Simulation summary

Task: estimate the r²SCANh result for LiCuTe in F-43m.
Answer: ΔEf -0.68 eV atom⁻¹

Task: estimate the the study of adsorption in HSE06+D4 (starting from r²SCAN's structures) result for the (100) Nb14S5 surface in Pnma, No. 62.
Answer: HSE06+D4 adsorption energy of hydrogen -1.28 eV

Q: What does r²SCAN give for Ir3Zn in R-3m, No. 166?
A: The bulk modulus B0 is 295 GPa.

Task: estimate the r²SCAN result for Sc in Fm-3m (no spin).
Answer: calculated density 2.97 g/cm^3, atomisation energy per atom 3.93 eV atom⁻¹ and electronic density of states at the Fermi level N(EF) 2.015 per eV per atom
Experiment gives Sc (P63/mmc) a cohesive energy of 377.8 kJ/mol (heat of sublimation). Experiment gives Sc (α, P63/mmc) a density of 3 g/cm³ (300 K).

Q: What does r²SCAN give for Ca26Mg(O2)27 in I4/mmm, No. 139?
A: The calculated density is 3.32 g/cm^3, the decomposition energy ΔEd (compound minus competing phases) is 102 meV atom⁻¹ and the atomisation energy per atom is 4.64 eV atom⁻¹.

Q: What does r²SCAN-L give for PdCu6 in R-3m, No. 166?
A: The calculated density is 9.40 g/cm^3 and the electronic density of states at the Fermi level N(EF) is 0.31 per eV per atom.

Task: estimate the r²SCAN result for La2Pt2In in P4/mbm, No. 127.
Answer: mean specific surface energy of the Wulff polyhedron 0.956 J m⁻², Wulff area fraction of the main facet family 40 %, flatness of the equilibrium crystal shape 1.05, elongation of the Wulff shape 1, ECS sphericity 0.95 and formation energy at a particle size of 5 nm -0.974 eV atom⁻¹

Q: What does r²SCAN give for Si at an interstitial site (Si_i) in Ba4Nb14O23 in Cmmm, No. 65?
A: The Eb of one added Si atom is -4.26 eV, the ΔV on adding one Si atom is 10.5 Å3 and the change in the cell's net magnetic moment due to a single silicon interstitial is 0.00 μ_B.